DFT results

Within rev-vdW-DF2, an H-type MoS<sub>2</sub>/WS<sub>2</sub> heterobilayer with AbA/BaB stacking (bottom/top) (notation starts at the bottom, capitals mark anions, common in-plane lattice imposed, charge added by symmetric dual gating, carriers thermalized at 300 K, structure kept fixed) (remark: not checked against measurements) is found to have a share of the carriers on layer 1 from the bottom with 0.3×10¹³ electrons per cm² of 0.89, a share of the carriers on layer 2 from the bottom with 0.3×10¹³ electrons per cm² of 0.11, a share of the carriers on layer 1 from the bottom with 1×10¹³ electrons per cm² of 0.84, a share of the carriers on layer 2 from the bottom with 1×10¹³ electrons per cm² of 0.16, a share of the carriers on layer 1 from the bottom with 3×10¹³ electrons per cm² of 0.74 and a share of the carriers on layer 2 from the bottom with 3×10¹³ electrons per cm² of 0.26.